## trigonal Ta2HfNbCo6Ga2 (#156)
AM05 results
E_f: -0.37 eV atom⁻¹

## monoclinic Al4GeO8 (001) (#12), film 7.6 angstroms in thickness
DFT-LDA results
EA: 5.00 eV

## MnP-type PdSi (100) (#62), film 5.5 angstroms in thickness
rev-vdW-DF2 results
workfunction: 5.13 eV

## orthorhombic SnSeS (110) (#74), film 8.1 angstroms in thickness
PBE+D3(BJ) results
valence band maximum below the vacuum level: 5.83 eV

## trigonal ordered Sn0.125Si0.875 (#156), substitutional As on the Sn site, 1/4 substitution
DFT (PBEsol) results
substitutional energy: -0.18 eV

## orthorhombic ordered Si0.5Ge0.5 (#51), neutral Ge vacancy, supercell of 32 atoms, under germanium-rich conditions
DFT (PBE) results
remark: doubtful: it includes the strain energy of another functional's geometry
defect formation energy: 2.72 eV

## orthorhombic LiNO2 (100) (#44), film 9.9 angstroms in thickness
HSE06@PBE results
calculated electronic band gap: 4.55 eV

## Hf4Sn12PS31 (R3m)
DFT (PBE) results
calculated energy of the lowest unoccupied state relative to the highest occupied state: 0.319 eV

## orthorhombic Sc2InGaN4 (#25)
PW91 results
remark: doubtful: it includes the strain energy of another functional's geometry
excess enthalpy over a mechanical mixture of Pmmn ScInN2 and Pmmn ScGaN2: 30.93 meV per atom

## tetragonal ZrOS (100), film 3.6 angstroms in thickness
DFT-LDA results
calculated electronic band gap: 1.94 eV

## orthorhombic Pt2Co5Ni (#71)
EAM (force field) results
v_t (polycrystal): 2.099 km/s
θ_D from the mean sound velocity: 309.0 K

## wurtzite AlP (11-20), film 9.7 angstroms in thickness
HSE06@PBE results
calculated direct band gap: 2.677 eV
observed: bulk AlP (F-43m): smallest direct gap = 3.55 eV (300 K)